First-principles data

orthorhombic MgCa3O4 (Cmmm) by r²SCAN0 => average volume per atom 12.6 Å^3/atom